Computed values

[DFT (PBEsol)] NiAg3 (P4/mmm): C13 = 128.4 GPa, C33 = 154.5 GPa, C44 = 67.33 GPa, polarization-averaged intraband plasma energy = 5.834 eV, ab-plane unscreened plasma frequency = 5.836 eV, unscreened plasma frequency along c = 5.830 eV
[HSEsol] Ta2AuMg (P4/mmm): C13 = 111.3 GPa, C33 = 179.6 GPa, C44 = 117.8 GPa, Poisson's ratio (Voigt–Reuss–Hill average) = 0.320, aggregate compressional wave velocity V_P = 4.045 km s⁻¹, transverse acoustic velocity v_T in polycrystalline form = 2.080 km s⁻¹